Calculated properties

6H-ZnSe by r2SCAN + spin-orbit coupling → valence-band spin splitting Δv 0.00 meV, spin-orbit-induced spin splitting in the conduction band 0.00 meV